DFT results

With rev-vdW-DF2, we obtain for H2 adsorbed on Mo(110) precovered with 8.9 Cl per nm² (1.12 nm² cell) a q_ads (Bader) of 0.00 e, an adsorption-induced work function change of -0.03 eV and a highest harmonic wavenumber of the adsorbate of 4282 1/cm.

With ωB97X-D3(BJ), we obtain for the transition state of the gas-phase silylation SiH2Cl2 + SiHCl3 → SiHCl2SiCl3 + H2 (singlet path) a modulus of the imaginary frequency ω‡ of 1210 1/cm, a silicon–hydrogen interatomic distance for the additional bond joining the reactants of 1.61 Å, a Mayer bond index of the additional Si–H bond joining the two reactants of 0.35 and a net charge of the first reactant fragment from Hirshfeld population analysis of 0.08 e.

With r2SCAN-D4//ωB97X-D3(BJ), we obtain for gaseous RhO2 (name: rhodium dioxide) (remark: not checked against measurements) a vertical electron affinity of 2.42 eV and an adiabatic electron affinity of 2.53 eV.

With PBEsol on r2SCAN+rVV10 geometries, we obtain for a free-standing (001) film of 6 cation layers cut from polar orthorhombic (Pca21) ZrO2 (polar axis c, 1×2 cell, with 2 × (OH⁻ added on the positive face and H⁺ added on the negative face), doped with 1 Ge for Zr per 53 Å² cell, dopants in the outermost cation layer at the polarization's positive face) (remark: not checked against measurements) a solution energy E_sol of Ge from rutile-type GeO2, with release of monoclinic ZrO2 of -0.380 eV per Ge.

With transition-state theory on r2SCAN+rVV10, we obtain for phenol adsorbed on bare Ru(0001) (1.01 nm² cell, gas at 10 Pa) a log10 of the equilibrium site occupancy (fraction of sites) by the intact molecule at 250 °C, neglecting reactions of 0.0.

With r2SCAN, we obtain for a Zn atom (bonded to 5 O; 3.42 Å from the defect) at an O vacancy (charge 0; the missing O was bonded to 1 In and 2 Zn; nearest metals Zn at 1.9 Å, In at 1.9 Å, Zn at 2.3 Å, Ga at 2.8 Å and Ga at 3.0 Å) in InGaZnO4 (amorphous) (remark: not checked against measurements; a learned potential made the glass; with the core hole its sign may differ) a Zn 1s XPS binding energy shift (initial-state approximation) referenced to the mean of all Zn sites in the defect-free film of 0.11 eV and an initial-state zinc 1s core-electron binding energy minus that of the same atom without the defect of 0.07 eV.

With PW6B95-D3(BJ)//ωB97X-D3(BJ), we obtain for the reactant complex of the gas-phase ligand exchange Rh(MeCp)(chd) + AlH3 → RhH(chd) + AlH2(MeCp) (singlet; chd: 1,3-cyclohexadiene) (remark: not checked against measurements) a ΔH_298 with respect to the isolated reactants of -57.3 kJ mol⁻¹.

With r2SCAN+rVV10, we obtain for ZrCl4/chlorinated rutile-TiO2(110) (Cl_t 2.6 nm⁻², Cl_br 2.6 nm⁻²) (coverage 0.87 per nm², intact) an adsorbate net charge from Bader analysis of 0.05 e and a shift in the local vacuum level above the surface upon adsorption of 0.47 eV.

With rev-vdW-DF2 on r2SCAN+rVV10 geometries, we obtain for an Hf adatom on suspended graphene with a double vacancy in which 4 of the edge carbons are substituted by N (remark: not checked against measurements; leaving the opening costs more) a penetration barrier through the sheet from the landing site of 1.37 eV.

With ωB97X-D3(BJ), we obtain for gaseous Si(OEt)3 (name: triethoxosilicon) a vibrational zero-point energy of 5.844 eV.

Calculations on the gas-phase ligand-exchange reaction SiCl(CH3)3 + Zn(C2H5)2 → SiCl(CH2CH3)(CH3)2 + Zn(C2H5)(CH3) with PW6B95-D3(BJ) on a saddle from the learned potential OrbMol-v2 (remark: not checked against measurements; DFT didn't confirm this saddle) yield an electronic energy change from the separated reactants to the transition structure on the singlet potential energy surface of 151.6 kJ mol⁻¹.

With DLPNO-CCSD(T)/CBS//B3LYP-D4 plus ωB97M-V/SMD solvation, we obtain for the wet-etch step in which aqueous NH2OH, reacting through its O, breaks the Si-O bond of Si(OH)2F-OSiH3 (cluster model for SiO2) (3 further explicit waters, etchant at 1 mol/L, an alternative to the lowest path found, associative path) (remark: this method missed its lab check) a free energy of activation ΔG_act (25 °C, max. rise from reactants or any prior minimum) of 89.1 kJ mol⁻¹.

With CCSD(T)//ωB97X-D3(BJ), we obtain for the gas-phase dissociation MoO2(OMe) → MoO(OMe) + O (remark: not checked against measurements; some of this molecule's thresholds have a large triples correction) a bond strength (BDE, 0 K) of 6.40 eV.

With r2SCAN+rVV10, we obtain for the etch step (*Si)GeH2(OH) → *SiH + GeH(OH)(g) (GeH(OH) leaving) on Si(111), with one H on each top Si atom (1.15 nm² cell) a dipole change Δμ per cell along the outward surface normal (TS minus starting surface) of 0.01 e Å, a charge q on the reacting Si at the TS geometry by Hirshfeld partitioning of 0.05 e, a charge q on the reacting Ge at the TS geometry by Hirshfeld partitioning of 0.23 e, a charge q on the reacting H at the TS geometry by Hirshfeld partitioning of -0.07 e and a Δμ⊥ per cell (outward positive, post-step minus pre-step surface, any gas product gone) of 0.17 e Å.

Calculations on the aqueous cleavage of the Si-N bond of Si(NH2)3-NH2 (a cluster model of silicon nitride) by HCl (3 further explicit waters, etchant at 1 mol/L, its parts already together, direct path with no adduct) with r2SCAN-D4/SMD//B3LYP-D4 (remark: this method missed its lab check; a lower path may exist; ωB97M-V's Si-N barriers are far below those from measured etch rates) yield a free energy of activation ΔG_act (25 °C, max. rise from reactants or any prior minimum) of 54.0 kJ mol⁻¹ and a log10 k (Eyring, per bond, k in s⁻¹, 25 °C, 1 M preassociated etchant) of 3.3.

Calculations on the gas-phase reaction SiMe3(CF3) → SiMe3 + CF3 with CCSD(T)//PBE0-D3(BJ) yield a BDE_298 of 390.3 kJ mol⁻¹.

Calculations on the gas-phase reaction WOI4 → WI4 + O with a collision-limit estimate on PBE0-D3(BJ) with Lindemann falloff (remark: not checked against measurements) yield a log₁₀ kub (s⁻¹), upper bound at T = 300 °C and p(N2) = 100 Pa of -31.1.

Calculations on Si-Si scission by F⁻(aq) (Si model cluster: SiH2(SiH3)-SiH3) (1 further explicit water, etchant at 1 mol/L, associative path) with r2SCAN-D4/SMD//B3LYP-D4 (remark: this method missed its lab check; the change with temperature is unreliable; rough, as its top isn't a saddle; with so few waters the separated reactants lie too high, so the etchant seems too reactive) yield a log10 of the reaction rate per bond in 1/s from the Eyring equation at 80 °C with 1 M etchant of 2.3.

Calculations on a Ga atom (bonded to 5 O; 2.49 Å from the defect) at interstitial H (charge +1; as a hydroxyl; nearest metals In at 2.4 Å, Ga at 2.5 Å, In at 2.6 Å, Ga at 3.0 Å and Ga at 3.4 Å) in amorphous In-Ga oxide (In:Ga = 1:5) with r2SCAN (remark: such values missed their lab check; a learned potential made the glass) yield a quadrupole interaction constant C_Q of the ⁷¹Ga nucleus of 17.0 MHz and an EFG asymmetry parameter η of 0.07.

Calculations on an O atom (bonded to 1 Ga and 2 Zn; 3.68 Å from the defect) at an O vacancy (charge +2; the missing O was bonded to 2 In and 1 Ga; nearest metals In at 2.2 Å, Ga at 2.5 Å, In at 2.5 Å, Zn at 3.4 Å and In at 3.9 Å) in amorphous In-Ga-Zn oxide (In:Ga:Zn = 1:1:2) with r2SCAN (remark: such values missed their lab check; a learned potential made the glass; includes a lasting rearrangement of the glass) yield a nuclear quadrupole coupling constant C_Q of ¹⁷O of 4.69 MHz and an EFG asymmetry parameter η of 0.09.

With HSE06 ΔSCF on r2SCAN geometries, we obtain for Al on As's site in zinc-blende AlAs in F-43m (charge -2, atom: As with 4 Al at 2.42 to 2.49 Å, 4.1 Å from the defect) (remark: such values missed their lab check) an As 3d BE shift vs. pristine crystal of -0.72 eV.

Calculations on one Ga atom on a perfect, vacancy-free 1H-MoSe2 ML sheet (freestanding) (where it lands) with r2SCAN+rVV10 (remark: the spin state depends on the k-mesh) yield a Hirshfeld atomic spin moment, Ga of 0.01 Bohr magnetons and a net magnetic moment (spin) of 1 Bohr magnetons.

Calculations on an O atom (bonded to 2 In, 1 Ga and 1 Zn at 1.86 to 2.33 Å) in amorphous In-Ga-Zn oxide (In:Ga:Zn = 2:2:1) (defect-free, quenched sample 2) with HSE06 on r2SCAN geometries (remark: such values missed their lab check; a learned potential made the glass) yield a nuclear quadrupole coupling constant C_Q of ¹⁷O of -2.77 MHz.

Calculations on monoclinic Hf0.5Zr0.5O2, space group P21/c, doped with calcium (3.12% of cation sites) and containing 1.56% compensating oxygen vacancies (clamped to the polar phase's (001) plane at +1% biaxial strain, in its own lowest orientation, one quasi-random Zr16Hf15CaO63 cell) with HSE06 on r2SCAN+rVV10 geometries (remark: not checked against measurements) yield a highest occupied level relative to that of the polar Pca2_1 film, aligned at the anions of -0.05 eV and a ΔE_CBM vs polar Pca21 film (anion alignment) of 0.23 eV.

Calculations on Ba-doped tetragonal (P42/nmc) Hf0.75Zr0.25O2 with Ba on 3.12% of cation sites and compensating vacancies on 1.56% of O sites (stress-free, one quasi-random Hf23Zr8BaO63 cell) with LDA (remark: not checked against measurements; the tetragonal cell is distorted, and is tetragonal only on average) yield a min(apc, bpc, cpc) of 5.047 Å, a pseudocubic lattice parameter bpc, with apc ≤ bpc ≤ cpc of 5.062 Å and a largest pseudocubic lattice parameter of 5.081 Å.

With r2SCAN + Boltzmann transport with a constant mean free path, we obtain for LaRu2P2 in I4/mmm (r2SCAN structure) (remark: this method missed its lab check; the bands' parts of the mean Hall coefficient nearly cancel, so unequal scattering could change even its sign) an ordinary RH at 295 K (H ∥ a, low-field limit, negative if electron-like) of 1.25 ×10⁻¹⁰ m³/C, an ordinary weak-field Hall coefficient at 295 K with the field along the c axis (negative for electron-like carriers) of -3.41 ×10⁻¹⁰ m³/C and an orientationally averaged weak-field ordinary Hall coefficient at 295 K of -0.304 ×10⁻¹⁰ m³/C.

With r2SCAN ΔSCF on r2SCAN+rVV10 geometries, we obtain for a surface Si atom (bonded to 4 O, and to O of the adsorbate; 1.5 Å below the adsorbate-free surface's top heavy atom) beside intact adsorbed acetic acid on dried a-SiO2 with strained, exposed Si atoms and 1.4 free OH groups per nm² (coverage 0.69 per nm²) (remark: its lab check passed, but had no case like this; one small patch, and a learned potential made the glass; the surface is metastable, as it has a lower form; at best metastable, as a reacted form is lower) a Si 2p3/2 core-level binding energy (CLBE, from the surface's pre-adsorption vacuum level, aligned to one measured peak) of 109.69 eV, a Si 2p3/2 binding energy shift relative to the substrate peak of 0.88 eV, an initial-state contribution to the substrate-referenced silicon 2p3/2 binding-energy shift of 1.11 eV and a screening component of the substrate-referenced silicon 2p3/2 binding-energy shift of -0.23 eV.

Calculations on an H atom (of a hydroxyl; nearest O at 0.970 and 2.42 Å; its O has In at 2.16 Å (which has 6 O), In at 2.45 Å (6 O)) at interstitial H (charge +1; as a hydroxyl; nearest metals In at 2.5 Å, In at 2.7 Å, Ga at 3.0 Å, In at 3.2 Å and In at 3.3 Å) in amorphous In-Ga-Zn-O (In:Ga:Zn = 1:4:1) with LAK on r2SCAN geometries (remark: such values missed their lab check, which had only other elements; a learned potential made the glass) yield an electric quadrupole coupling constant C_Q of the ²H nucleus of 0.289 MHz and an EFG asymmetry parameter η of 0.09.

Calculations on O_i in an m-HfO2(001) stack with TaC(001) electrodes on both sides (3.9 Å inside the electrode from interface 2, 7.5×10¹³ per cm²) with HSE06 (remark: one site in one model) yield a Bader charge of the O atom of -1.34 e.

Calculations on an As• defect bonded to one each of Al, Ga and In near the Al₂O₃/In₀.₅Ga₀.₅As(001) (As-terminated) interface (1.0 Å into the In0.5Ga0.5As from interface 2, the lower As-terminated (001) face of In0.5Ga0.5As against Al2O3, total charge 0, reaction: As-H + H2O → As-OH + H2) with r2SCAN+rVV10 (remark: one path at one site in one model; an end point may not be fully relaxed; the path dips below its start; not checked against measurements) yield an initial-state energy relative to the isolated neutral passivated site and gas-phase H2O of -0.40 eV.

With PBEsol on HSE06 geometries, we obtain for Ge on the Hf site in HfZrO4 in Pc (polar orthorhombic phase, Hf and Zr in alternate (001) planes, charge +1, spin 1/2, about C1 symmetry, nucleus: Hf with 7 O at 2.01 to 2.60 Å, 2.6 Å from the atom with the most spin) a Voronoi spin population of the atom of -0.003 electrons.

Calculations on the aqueous cleavage of the Si-O bond of Si(OSiH3)2(OH)-OSiH3 (a cluster model of SiO2) by water (helped by H2SO4) (3 further explicit waters, etchant at 1 mol/L, its parts already together, associative path) with r2SCAN-D4/SMD//B3LYP-D4 (remark: this method missed its lab check) yield a free energy of activation ΔG_act (25 °C, max. rise from reactants or any prior minimum) of 73.3 kJ mol⁻¹ and a log10 k (Eyring, per bond, k in s⁻¹, 25 °C, 1 M preassociated etchant) of 0.0.